First-principles data

compound  case  method  remark  ⁶⁷Zn quadrupole coupling constant (C_Q) [MHz]
amorphous InZnO_x (In/Zn = 1/2)  Zn atom (bonded to 4 O; 3.70 Å from the defect) at an O vacancy holding one H (charge +1; as H on metal; the missing O was bonded to 2 In and 2 Zn; nearest metals Zn at 1.9 Å, In at 2.3 Å, Zn at 2.6 Å, In at 2.7 Å and Zn at 3.1 Å)  HSE06 on r2SCAN geometries  such values missed their lab check; a learned potential made the glass  15.3